Experiment gives unstrained NaCl (Fm-3m) a band gap of 8.6 eV (298 K). rock salt sodium chloride (+3% axial strain along [111] at fixed cross-section) was studied in HSE06@PBE, where its computed band gap equals 6.3 eV.
Ca2ZrTiO6 (P4/mmm) was studied in GGA-PBE (remark: doubtful: it includes the strain energy of another functional's geometry), where its formation energy per atom equals -3.1 eV/atom.
Within GGA-PBE, monoclinic hafnium oxide (P2_1/c, monoclinic) ((001) in-plane biaxial strain of -2%) is found to have an average in-plane stress (σ_xx + σ_yy)/2 (tensile > 0) of -8.414 GPa.
fluorite-type platinum dialuminide (Fm-3m, cubic) was studied in GGA-PBE, where its compression modulus equals 130 GPa.
When unstrained In2Se3 (β, R-3m) is measured, the band gap is 1.31 eV. beta-indium(III) selenide (R-3m, rhombohedral) (ε_biax = +3% in the (0001) plane, all other strains zero) was studied in optB88-vdW, where its computed band gap equals 0.0 eV.
Pt2Cu3 (R-3m) was studied in GGA-PBEsol, where its D(E) averaged from about 0.2 eV below to about 0.2 eV above E_F equals 0.480 states/eV per atom.
NiAgCu2 (R3m, rhombohedral) (uniaxial strain ε = +1% along [0001]) was studied in MACE-MPA-0 (machine-learned potential), where its mean atomic volume equals 13 Å³/atom.
Sr2ZrIrO6 (P4/mmm) was studied in SevenNet-0 (machine-learned potential) (remark: without LO-TO splitting), where its highest phonon wavenumber at q = 0 (without LO–TO splitting) equals 727 1/cm.